1. Rh(CH$_{2}$CHCH$_{2}$)(CO)* → Rh(CO)* + CH$_{2}$CHCH$_{2}$* on Rh(211): harmonic transition-state theory on RPBE//rev-vdW-DF2 (remark: no saddle, and the path may rise further) log10(k$_{f}$/s⁻¹) at 200 °C 12.6, log10(k$_{f}$/s⁻¹) at 300 °C 12.6, log10(k$_{f}$/s⁻¹) at 400 °C 12.6, log10 of the reverse rate constant in s⁻¹ at 300 °C, per site at unit coverages 9.9
2. CHCHCCHCH* → CHCHC* + C$_{2}$H$_{2}$* on Mo(110): harmonic transition-state theory on optB88-vdW//rev-vdW-DF2 (remark: the same calculation in rev-vdW-DF2 missed its lab check on barriers) log10(k$_{f}$/s⁻¹) at 200 °C 6.4, log10(k$_{f}$/s⁻¹) at 300 °C 7.6, log10(k$_{f}$/s⁻¹) at 400 °C 8.4, log10 of the reverse rate constant in s⁻¹ at 300 °C, per site at unit coverages 1.0
3. surface reaction CH$_{3}$CH_ads → CH$_{2}$CH_ads + H_ads on single-crystal Ir(211): harmonic transition-state theory on r2SCAN+rVV10//rev-vdW-DF2 (remark: the same calculation in rev-vdW-DF2 missed its lab check on barriers) log10(k$_{f}$/s⁻¹) at 200 °C 11.7, log10(k$_{f}$/s⁻¹) at 300 °C 11.8, log10(k$_{f}$/s⁻¹) at 400 °C 11.9, log10 of the reverse rate constant in s⁻¹ at 300 °C, per site at unit coverages 5.4
4. Co–CH$_{3}$C(O)CHC(CH$_{2}$)O bond cleavage, Co(CH$_{3}$C(O)CHC(CH$_{2}$)O)* → Co* + CH$_{3}$C(O)CHC(CH$_{2}$)O*, on Co/Si-terminated CoSi (100): harmonic transition-state theory on RPBE//rev-vdW-DF2 (remark: DFT didn't follow the whole path) log10(k$_{f}$/s⁻¹) at 200 °C 1.2, log10(k$_{f}$/s⁻¹) at 300 °C 3.4, log10(k$_{f}$/s⁻¹) at 400 °C 4.9, log10 of the reverse rate constant in s⁻¹ at 300 °C, per site at unit coverages 6.9
5. reaction Hf(N(CH3)2)N* + H* → HfN* + HN(CH3)2* on Hf/N-terminated HfN(100): harmonic transition-state theory on rev-vdW-DF2 (remark: this method missed its lab check on barriers; the program warned about an electronic state; the saddle is only one stage's, and another may be higher; DFT didn't follow the whole path) log10 k$_{fwd}$ (s⁻¹ per site, unit coverages) at 200 °C -6.6, log10 k$_{fwd}$ (s⁻¹ per site, unit coverages) at 300 °C -3.0, log10 k$_{fwd}$ (s⁻¹ per site, unit coverages) at 400 °C -0.5, log10 of the reverse rate constant in s⁻¹ at 300 °C, per site at unit coverages 7.3
6. reaction RuO(PhEt)* → Ru(PhEt)* + O* on Ru(10-15), PhEt: ethylbenzene: harmonic transition-state theory on optB88-vdW//rev-vdW-DF2 (remark: the same calculation in rev-vdW-DF2 missed its lab check on barriers; the barrier may be too low, as DFT didn't follow the whole path) log10(k$_{f}$/s⁻¹) at 200 °C 10.0, log10(k$_{f}$/s⁻¹) at 300 °C 10.5, log10(k$_{f}$/s⁻¹) at 400 °C 10.9, log10 of the reverse rate constant in s⁻¹ at 300 °C, per site at unit coverages 5.8
7. *H$_{2}$O + *I → *HI + *OH on MoSi$_{2}$(10$\bar{1}$1) (hexagonal, Si-terminated): harmonic transition-state theory on RPBE//rev-vdW-DF2 (remark: the surface itself rearranges) log10 k$_{fwd}$ (s⁻¹ per site, unit coverages) at 200 °C 5.8, log10 k$_{fwd}$ (s⁻¹ per site, unit coverages) at 300 °C 6.9, log10 k$_{fwd}$ (s⁻¹ per site, unit coverages) at 400 °C 7.7
8. the reaction AlClF* → AlCl* + F* on Al/Co-terminated CoAl(110): harmonic transition-state theory on optB88-vdW//rev-vdW-DF2 (remark: the same calculation in rev-vdW-DF2 missed its lab check on barriers) log10(k$_{f}$/s⁻¹) at 200 °C 6.0, log10(k$_{f}$/s⁻¹) at 300 °C 7.2, log10(k$_{f}$/s⁻¹) at 400 °C 8.0, log10 of the reverse rate constant in s⁻¹ at 300 °C, per site at unit coverages 11.8
9. the reaction Si2Cl6* → 2 SiCl3* on Si-terminated C54-TiSi2(111): harmonic transition-state theory on rev-vdW-DF2 (remark: this method missed its lab check on barriers; only an estimate, as no saddle converged) log10(k$_{f}$/s⁻¹) at 200 °C 4.9, log10(k$_{f}$/s⁻¹) at 300 °C 6.3, log10(k$_{f}$/s⁻¹) at 400 °C 7.4, log10 of the reverse rate constant in s⁻¹ at 300 °C, per site at unit coverages -5.2, reactive sticking coefficient at 300 °C (log10) -6.8
10. reaction Ir(cyclo[CCH2CH2CHCHCH2CH2CH])* → Ir* + cyclo[CCH2CH2CHCHCH2CH2CH]* on Si-terminated IrSi(011) (axes b < a < c): harmonic transition-state theory on rev-vdW-DF2 (remark: this method missed its lab check on barriers; only an estimate, as no saddle converged) log10(k$_{f}$/s⁻¹) at 200 °C -6.6, log10(k$_{f}$/s⁻¹) at 300 °C -2.9, log10(k$_{f}$/s⁻¹) at 400 °C -0.3, log10 of the reverse rate constant in s⁻¹ at 300 °C, per site at unit coverages 11.2
11. elementary step NH$_{3}$* → NH$_{2}$* + H* at the Al/Rh-terminated (110) surface of RhAl: harmonic transition-state theory on optB88-vdW//rev-vdW-DF2 (remark: the same calculation in rev-vdW-DF2 missed its lab check on barriers) log10(k$_{f}$/s⁻¹) at 200 °C 3.1, log10(k$_{f}$/s⁻¹) at 300 °C 4.8, log10(k$_{f}$/s⁻¹) at 400 °C 5.9, log10 of the reverse rate constant in s⁻¹ at 300 °C, per site at unit coverages 3.4, reactive sticking coefficient at 300 °C (log10) -3.8
12. dissociation of adsorbed CH$_{3}$C(CH$_{3}$)NH into CH$_{3}$C(CH$_{3}$)N* and H* on Si-terminated Mo$_{3}$Si(110): harmonic transition-state theory on rev-vdW-DF2 (remark: this method missed its lab check on barriers) log10(k$_{f}$/s⁻¹) at 200 °C 4.3, log10(k$_{f}$/s⁻¹) at 300 °C 6.2, log10(k$_{f}$/s⁻¹) at 400 °C 7.6, log10 of the reverse rate constant in s⁻¹ at 300 °C, per site at unit coverages 3.7, reactive sticking coefficient at 300 °C (log10) -0.9
13. the reaction CH3C(C)CH3* → CH3C(C)CH2* + H* on Mo/N-terminated β-Mo2N(001): harmonic transition-state theory on optB88-vdW//rev-vdW-DF2 (remark: the same calculation in rev-vdW-DF2 missed its lab check on barriers) log10(k$_{f}$/s⁻¹) at 200 °C 5.7, log10(k$_{f}$/s⁻¹) at 300 °C 6.9, log10(k$_{f}$/s⁻¹) at 400 °C 7.7, log10 of the reverse rate constant in s⁻¹ at 300 °C, per site at unit coverages 5.6